Calculated properties

formula; symmetry; functional; remark; net magnetic moment μ [Bohr magnetons per atom]
Cs3VO5; P212121; r²SCAN; -; 0.00
Ag3O5S; Cc; r²SCAN; the magnetic order is undecided; 0.00